First-principles data

crystal & symmetry & method & theoretical E$_{gap}$ [eV] \\
\hline
La$_2$Pd$_4$CuGa$_3$ & P$\bar{4}$m2 & mBEEF & 0.00 \\
UO$_2$F$_2$ & R$\bar{3}$m & DD-RSH-CAM & 8.72 \\
In$_5$BAs$_6$ & Pm & WC & 0.00 \\
Sn$_3$Cl$_2$Br$_4$ & P$\bar{3}$m1 & rev-vdW-DF2 & 2.04 \\
YW4Cu3O12 & Im-3 & HSE06 & 0.00 \\
La2Co2PbGe3Si2 & Cm & SOGGA11 & 0.00 \\
B$_5$P$_2$AsSb$_2$ & C2 & HSE06 & 1.68 \\
Co2Cu2Al3 & I4mm & PBEsol & 0.00 \\